First-principles data

Q: What does r²SCAN give for NbMnSb (space group P4/nmm)?
A: The largest atomic magnetic moment is 4.05 μB, the spontaneous magnetization is 0.00 T, the magnitude of the spin polarization at the Fermi level is 0.00 % and the energetic preference for ferromagnetism over the lowest-lying alternative ordering is -89.8 meV per magnetic atom.

Q: What does r²SCAN give for Mo3Ni11C2 (space group Cmmm) (remark: the magnetic order is undecided)?
A: The largest atomic magnetic moment is 0.49 μB, the spontaneous magnetization is 0.20 T, the magnitude of the spin polarization at the Fermi level is 4 % and the energetic preference for ferromagnetism over the lowest-lying alternative ordering is 2 meV per magnetic atom.